At the HSE06 ΔSCF on r2SCAN+rVV10 geometries level, an F atom (bonded to Si of the surface; one of 3 alike) of reacted ClF3 (split into Cl (on Si) and 3 × F (on Si)) on Si(100)-(2×1), with one Cl on each dimer atom (coverage 0.85 per nm²) (remark: not checked against measurements; other products may be lower) shows a F 1s chemical shift referenced to gas-phase ClF3, mean of 3 F bonded to Cl of -1.40 eV.
At the r2SCAN ΔSCF on r2SCAN+rVV10 geometries level, an F atom (bonded to Ge of the surface) of reacted NF3 (split into FN (on Ge and Si), F (on Si) and F (on Ge)) on adsorbate-free (100) surface of Si0.5Ge0.5 with p(2×2)-ordered tilted dimers (0.82 nm⁻² coverage) (remark: not checked against measurements; one random arrangement of the alloy; other products may be lower) shows a F 1s BE shift (reference: F attached to N in NF3 vapor) of -5.57 eV, an initial-state contribution to the fluorine 1s chemical shift from fluorine bonded to nitrogen in NF3 vapour of -3.02 eV and a final-state contribution to the F 1s core-level shift relative to F bonded to N in gas-phase NF3 of -2.55 eV.
According to PBEsol ΔSCF on r2SCAN+rVV10 geometries, an F atom (bonded to Xe, and to Hf of the surface) of intact adsorbed XeF2 on monoclinic HfO2 (-111) surface after fluorination (18.3 × 10¹⁴ F atoms/cm²) (0.76 nm⁻² coverage) (remark: not checked against measurements; the surface is metastable, as it has a lower form; a bond of the surface opens) has a F 1s BE shift (reference: F attached to Xe in XeF2 vapor) of 0.77 eV.
At the PBEsol ΔSCF on r2SCAN+rVV10 geometries level, an F atom (in a molecule with no bond to the surface; bonded to Br) of intact adsorbed BrF3 on silanol-terminated SiO2 (α-cristobalite, (101) face) with 4.9 single ≡Si–OH sites per nm² (0.61 nm⁻² coverage) (remark: not checked against measurements; less sure, as electrons probably drifted into a level that the hole pulls down) shows a F 1s CLS (ref. F bonded to Br in BrF3 gas, heavy-neighbour distance 1.74 Å) of -1.78 eV.